{"compound": "monoclinic ZrNbSe₄", "space_group": "No. 10", "method": "LDA", "average DOS within approximately ±0.2 eV of the Fermi level [states/eV per atom]": 0.459}
{"compound": "TlSe-type InGaSe2", "space_group": "I4/mcm", "system": "at 0.5 GPa", "method": "r²SCAN", "relative change in volume ΔV/V0 [%]": -1.664}
{"compound": "trigonal AgGaP₂Se₆", "space_group": "No. 163", "system": "+0.5% isotropic strain within the (0001) plane", "experiment": "unstrained AgGaP2Se6 (α, orthorhombic, Pbca): band gap 2.6 eV", "method": "HSE06+D3", "calculated minimum direct band gap [eV]": 1.540}
{"compound": "rhombohedral In₄BP₅", "space_group": "No. 160", "method": "PET-OMAD-S (machine-learned potential)", "mean atomic volume [Å³ per atom]": 22.6}
{"compound": "Cd3SnTe4", "space_group": "Pm-3m", "system": "+0.75% shear strain between [110] and [001]", "method": "LDA", "average DOS within approximately ±0.2 eV of the Fermi level [states/eV per atom]": 0.209, "E(ε) − E(0) [meV atom⁻¹]": 0.090, "shear stress τ [GPa]": 0.157}
{"compound": "trigonal KOsAlH₆", "space_group": "No. 149", "method": "HSE", "calculated band gap [eV]": 3.61}
{"compound": "hexagonal SnSe (tin(II) selenide)", "space_group": "No. 186", "experiment": "SnSe (Pnma): density 6.18 g/cm³ (theoretical (fully dense) density)", "method": "rev-vdW-DF2", "crystallographic density Dx [g cm⁻³]": 5.637, "mean nearest-neighbour (NN) spacing [Å]": 2.761, "lattice parameter a [Å]": 4.075, "c [Å]": 16.20, "average of the 3 shortest interatomic distances from the Sn site [Å]": 2.761}
{"compound": "triclinic SeS (selenium monosulfide)", "space_group": "No. 1", "system": "under 1.5 GPa", "method": "MGGAC", "calculated band gap [eV]": 2.06}
{"compound": "monoclinic CoNiGa₂", "space_group": "No. 6", "method": "GGA-PBEsol", "average DOS within approximately ±0.2 eV of the Fermi level [states/eV per atom]": 0.502, "average band velocity magnitude at EF [10⁵ m/s]": 4.117}
{"compound": "tetragonal K₂NiCl₅", "space_group": "No. 107", "method": "mTASK", "net magnetization [μB per atom]": 0.12}
{"compound": "NiCuPTe2", "space_group": "Cmc21", "method": "GGA-PBEsol", "mean atomic volume [Å³ per atom]": 19.5}
{"compound": "BaZnGa2Ge", "space_group": "I-4m2", "method": "PET-MAD-S 1.6 (machine-learned potential)", "mean atomic volume [Å³ per atom]": 22.0}
{"compound": "tetragonal ZrPdHg₂", "space_group": "No. 123", "method": "TPSS", "remark": "doubtful", "average band velocity magnitude at EF [10⁵ m/s]": 3.916}
{"compound": "hexagonal ReIr₃", "space_group": "No. 194", "method": "RPA@r2SCAN", "remark": "doubtful: it includes the strain energy of another functional's geometry", "ΔEf [eV per atom]": -0.15}
{"compound": "monoclinic BaMg₂Hg₃O₆", "space_group": "No. 12", "method": "HSE", "remark": "doubtful: it includes the strain energy of another functional's geometry", "ΔEf [eV per atom]": -1.50}
{"compound": "rhombohedral Co₄Al₃Si", "space_group": "No. 146", "system": "sheared by +1.8% between the [11̄00] and [0001] axes", "method": "GGA-PBEsol", "average DOS within approximately ±0.2 eV of the Fermi level [states/eV per atom]": 0.830, "E(ε) − E(0) [meV atom⁻¹]": 1.102, "shear stress τ [GPa]": 1.722}